First-principles data

We ran r²SCAN on tetragonal InZn2Zr [P4/mmm] and found that its incompressibility is 102 GPa.
We ran r²SCAN on DyOsB4 [Pbam] and found that its formation energy from the elements is -0.65 eV atom⁻¹.
We ran r²SCAN+rVV10 on BaAg2GeTe4 [I222] and found that its volume is 32.0 Å³/atom.
We ran r²SCAN+rVV10 on monoclinic PdCdCl4 [P2_1/c] and found that its main component V_zz of the EFG tensor at Cd is -7.84 ×10²¹ V/m² and its electric field gradient asymmetry η at the cadmium nucleus is 0.39.
When monoclinic NpTlGeO5 [C2/c] is calculated with r²SCAN, the E_above_hull is 62 meV/atom, the atomisation energy per atom is 5.31 eV atom⁻¹, the density is 7.59 g/cm³ and the ΔH_f (incl. SOC) is -2.244 eV atom⁻¹.
We ran r²SCAN shifted to the HSE06 gap on monoclinic ScLi2SbSe4 [P2/m] and found that its zero-frequency electronic refractive index is 3.10, its optical dielectric constant is 9.62, its real refractive index (589 nm) is 3.83, its long-wavelength Δn is 0.379, its birefringence at a wavelength of 589 nm is 1.025 and its direct-transition absorption onset at α = 1 × 10⁴ cm⁻¹ is 2.15 eV.
When hexagonal SnHgCa [P6_3/mmc] is calculated with r²SCAN, the reflectance at a wavelength of 450 nm is 50 %, the reflectance at a wavelength of 550 nm is 66 %, the reflectance at a wavelength of 633 nm is 66 % and the reflectance at a wavelength of 650 nm is 65 %.
We ran r²SCAN on orthorhombic SnMo2Ti [Ama2] and found that its average atomic basin volume of titanium from Bader analysis is 10.6 Å³, its average atomic basin volume of molybdenum from Bader analysis is 18.0 Å³ and its average atomic basin volume of tin from Bader analysis is 20.2 Å³.
We ran r²SCAN+rVV10 on tetragonal AuCuRb2Br2Cl4 [I4/mmm] and found that its magnitude of the Cu quadrupole coupling constant is 21.2 MHz, its highest-frequency Cu NQR line is 10.6 MHz, its main component V_zz of the EFG tensor at Br is 28.1 ×10²¹ V/m², its electric field gradient asymmetry η at the bromine nucleus is 0.00, its magnitude of the Br quadrupole coupling constant is 210 MHz and its highest-frequency Br NQR line is 105 MHz.
When Pd8ZnP2 [C2/m] is calculated with r²SCAN, the spectral width of the hyperbolic regime is 0.00 eV and the ⟨ε_2^inter⟩ (800–2500 nm) is 42.
When orthorhombic Ga4PdBa [Pmma] is calculated with r²SCAN, the formation energy from the elements is -0.49 eV atom⁻¹.
When La2ZnRuO6 [R-3] is calculated with r²SCAN, the main component V_zz of the EFG tensor at La is 9.93 ×10²¹ V/m², the electric field gradient asymmetry η at the lanthanum nucleus is 0.00, the magnitude of the La quadrupole coupling constant is 49.5 MHz, the highest-frequency La NQR line is 10.6 MHz, the main component V_zz of the EFG tensor at Zn is 1.43 ×10²¹ V/m² and the electric field gradient asymmetry η at the zinc nucleus is 0.00.
We ran r²SCAN on tetragonal ZnSr2N2 [I4/mmm] and found that its shear modulus is 37.9 GPa, its elastic modulus (E) is 96.9 GPa, its Poisson's ratio (μ) is 0.28, its density is 4.70 g/cm³, its inverse volume compressibility is 71.5 GPa and its universal elastic anisotropy index is 0.97.
When tetragonal Pt3Mg2Sc [P4/mmm] is calculated with r²SCAN, the reflectance at a wavelength of 450 nm is 56 %, the reflectance at a wavelength of 550 nm is 63 %, the reflectance at a wavelength of 633 nm is 67 % and the reflectance at a wavelength of 650 nm is 67 %.
We ran r²SCAN on hexagonal Rh6YbP4 [P-6] and found that its volume is 14.2 Å³/atom.
When monoclinic RuNa3Br7 [Cm] is calculated with r²SCAN+rVV10, the computed smallest direct gap is 0.46 eV.